DFT results

According to DFT (PBEsol), orthorhombic RhNi3Mn2Sc2 (No. 69) has a lowest Γ-point phonon frequency excluding acoustic modes (imaginary reported as negative) of 50.41 cm⁻¹.
At the r2SCAN meta-GGA level, tetragonal Ni3Nb2Mg (No. 123) (under biaxial strain of +1.6% in the (001) plane) shows a lowest Γ-point phonon frequency excluding acoustic modes (imaginary reported as negative) of 95.60 cm⁻¹.